Calculated properties

1. In3Ga2P4As (R3m): LDA volume 24 Å³ per atom